Calculated properties

low-density amorphous InGaZnO4 (5.24 g/cm³), Ga atom (bonded to 5 O at 1.84 to 2.08 Å), pristine structure from quench run 4 by LAK on r²SCAN geometries (remark: such values missed their lab check; a learned potential made the glass) -> ⁷¹Ga quadrupolar coupling constant C_Q 11.3 MHz
AsH3/α-cristobalite SiO2(101) with 4.9 Si–CH3 nm⁻², not dissociated, surface concentration 0.61E14 cm-2 by rev-vdW-DF2//r²SCAN+rVV10 (remark: not checked against measurements) -> binding energy to the surface (negative if bound) -0.17 eV